Computed values

Within r²SCAN molecular dynamics, one impact of a neutral 50 eV Ar atom on H-terminated Si(100)-(2×1) (one H per dimer atom) (incident at 55° from the normal, on a line that passes 1.74 Å from H 1.4 Å above the top and 0.54 Å from H 1.4 Å above the top, slab at 0 K, depths below the host's highest atom, negative above it) (remark: one trajectory, not a mean) is found to have a projectile depth at 175.2 fs of -4.09 angstrom.
One impact of a neutral 50 eV Ar atom on rearranged form of bare β-Si3N4(0001) (incident along the normal, aimed at a point 0.1 Å from the middle of the widest gap between the top atoms, on a line that passes 0.24 Å from N 1.7 Å below the top and 1.54 Å from Si 1.9 Å below the top, slab at 0 K, depths below the host's highest atom, negative above it) was studied in r²SCAN molecular dynamics (remark: the slab is thin for this impact; one trajectory, not a mean), where its projectile depth at 38.7 fs equals 2.15 angstrom, its projectile depth at 83.9 fs equals 3.37 angstrom, its projectile depth at 150.9 fs equals 1.56 angstrom, its projectile depth at 201.3 fs equals -0.51 angstrom and its projectile depth at 229.1 fs equals -1.73 angstrom.
One impact of a neutral 25 eV Ar atom on low-quartz SiO2(0001) with 9.7 geminal silanols per square nanometre, in which 6.3 OH per square nanometre have been exchanged for F (incident along the normal, on a line that passes 0.42 Å from F at the top and 1.70 Å from H 0.1 Å below the top, slab at 0 K, depths below the host's highest atom, negative above it) was studied in r²SCAN molecular dynamics (remark: one trajectory, not a mean), where its projectile depth at 71.2 fs equals 0.16 angstrom, its projectile depth at 111.7 fs equals 0.21 angstrom, its projectile depth at 152.2 fs equals -0.09 angstrom, its projectile depth at 233.2 fs equals -1.04 angstrom and its projectile depth at 273.7 fs equals -1.57 angstrom.
Within r²SCAN molecular dynamics, one impact of a neutral 50 eV Ne atom on clean m-HfO2(-111) (incident along the normal, on a line that passes 0.80 Å from O 1.2 Å below the top and 1.59 Å from Hf 1.2 Å below the top, slab at 0 K, depths below the host's highest atom, negative above it) (remark: one trajectory, not a mean) is found to have a projectile depth at 16.7 fs of 0.77 angstrom, a projectile depth at 22.2 fs of 1.34 angstrom, a projectile depth at 93.9 fs of 2.93 angstrom, a projectile depth at 212.1 fs of 2.67 angstrom, a projectile depth at 327.9 fs of 3.06 angstrom and a projectile depth at 513.9 fs of 2.67 angstrom.
Within r²SCAN molecular dynamics, one impact of a neutral 25 eV Ar atom on initially bare TiN(100), after 11.2 exchanges per nm² of N for 2 O (incident along the normal, on a line that passes 1.72 Å from O 0.4 Å above the top and 1.61 Å from O 0.2 Å above the top, slab at 0 K, depths below the host's highest atom, negative above it) (remark: one trajectory, not a mean) is found to have a projectile depth at 40 fs of -0.54 angstrom, a projectile depth at 53.8 fs of -0.60 angstrom, a projectile depth at 72.6 fs of -0.85 angstrom, a projectile depth at 97.9 fs of -1.45 angstrom, a projectile depth at 134.8 fs of -2.71 angstrom and a projectile depth at 151.6 fs of -3.30 angstrom.
Within r²SCAN molecular dynamics, one impact of a neutral 15 eV Ar atom on Si0.5Ge0.5(100)-(2×1), with one Cl on each dimer atom (incident along the normal, aimed at a point 0.1 Å from the middle of the widest gap between the top atoms, on a line that passes 1.85 Å from Ge 1.2 Å below the top and 0.23 Å from Ge 2.5 Å below the top, slab at 0 K, depths below the host's highest atom, negative above it) (remark: one trajectory, not a mean) is found to have a projectile depth at 245.1 fs of -4.93 angstrom.
One impact of a neutral 25 eV H atom on bare W(110) slab (incident along the normal, on a line that passes 0.87 Å from W at the top and 0.84 Å from W 2.1 Å below the top, slab at 0 K, depths below the host's highest atom, negative above it) was studied in r²SCAN molecular dynamics (remark: one trajectory, not a mean; leaves out the loss to the electrons, which may be larger), where its projectile depth at 0.1 fs equals -2.71 angstrom, its projectile depth at 1 fs equals -2.08 angstrom, its projectile depth at 1.9 fs equals -1.45 angstrom, its projectile depth at 2.8 fs equals -0.82 angstrom, its projectile depth at 3.8 fs equals -0.24 angstrom and its projectile depth at 4.7 fs equals 0.22 angstrom.
Within r²SCAN molecular dynamics, one impact of a neutral 25 eV Xe atom on bare Mo(110) slab (incident along the normal, on a line that passes 0.87 Å from Mo at the top and 0.84 Å from Mo 2.1 Å below the top, slab at 0 K, depths below the host's highest atom, negative above it) (remark: one trajectory, not a mean) is found to have a projectile depth at 1.3 fs of -4.52 angstrom, a projectile depth at 11.6 fs of -3.90 angstrom, a projectile depth at 22.3 fs of -3.25 angstrom, a projectile depth at 33 fs of -2.60 angstrom, a projectile depth at 44 fs of -1.95 angstrom and a projectile depth at 54.6 fs of -1.46 angstrom.